compound, space group, system, theory, result
CoC2N2S2, C2/m, "neutral C-on-S antisite (CS), 28 atoms per supercell", r2SCAN+rVV10, total spin magnetic moment of the cell 4 Bohr magnetons; maximum spin magnetic moment on a single atom 1.325 Bohr magnetons
Ge, Ia-3, -, r²SCAN, average DOS within approximately ±0.2 eV of the Fermi level 0.136 states/eV per atom